Computed values

At the HSE06 (partly with r2SCAN force constants) + T-matrix and Boltzmann transport level, an oxygen dopant on a carbon site (O_C) in 4H-carborundum [P6₃mc] (4H structure, neutral off-center O_C(h) at 1 × 10²⁰ cm⁻³, direction-averaged) (remark: the same calculation in r2SCAN missed its lab check; from a small supercell, whose images affect the defect strongly) shows a suppression of the phonon thermal conductivity at 300 K of 66 % and an additional thermal resistivity at 300 K of 4.1 m K/kW.

At the rev-vdW-DF2 level, the surface reaction Ti(NH₂)I_ads → Ti(NH₂)_ads + I_ads on TiN(100), N/Ti termination (remark: this method missed its lab check; the top lies below the separated reactants or products) shows a reaction barrier measured from the adsorbed reactant of 1.30 eV.